Task: estimate the MACE-MPA-0 (machine-learned potential) result for hexagonal In1 La1 Pt1 [P$\bar{6}$2m].
Answer: bulk modulus B$_{0}$ 82 GPa

Task: estimate the GGA-PBE result for Pb6S5Se [P-3m1] (+3% biaxial strain in the (0001) plane).
Answer: average volume per atom 28.4 Å³/atom

Q: What does GGA-PBEsol give for tetragonal C3 Ge2 Hf1 Si4 [I$\bar{4}$m2] ([001] axis strained uniaxially by -2%) (remark: doubtful)?
A: The total energy per atom referenced to zero strain is 2.904 meV atom⁻¹.

Q: What does GGA-PBE give for triclinic In2 O5 P1 [P$\bar{1}$] (biaxially strained by -1% in the (001) plane)?
A: The conduction-band effective mass is 0.61 mₑ.

Task: estimate the WC result for hexagonal Mo3 Se2 Te6 W1 [P$\bar{6}$m2].
Answer: conduction-band effective mass 0.56 mₑ

Task: estimate the GGA-PBE result for Ta4CN2 [I4/mmm].
Answer: average volume per atom 12.1 Å³/atom

Task: estimate the GGA-PBEsol result for orthorhombic ordered Ge$_{0.25}$Si$_{0.75}$O$_{2}$ [Immm].
Answer: theoretical band gap E$_{g}$ 3.80 eV

Task: estimate the GGA-PBEsol result for tetragonal Br2 F2 Pb1 Sn1 [P4mm] (remark: doubtful: it includes the strain energy of another functional's geometry).
Answer: formation enthalpy -1.64 eV per atom